bare (100)-oriented MgO surface, recoil ejection of O from the surface, PKA: outermost O with 5 O–Mg bonds to the surface, direction: outward normal, cell: 1.41 nm², temperature: 0 K / r2SCAN / mean length of its O-Mg bonds to the surface (before the kick): 2.10 Å / Bader charge of the kicked O (before the kick): -1.67 e / mean Bader charge of the Mg bonded to it (before the kick): 1.67 e